First-principles data

Calculations on La₄Mn₃O₁₂ (space group P2₁/c) with HSE06 yield a calculated band-gap energy of 3.5 eV.
With r2SCAN, we obtain for the (211) surface of Fe₃Pt (space group Pm3̄n) an E_surf of 2.3 J/m².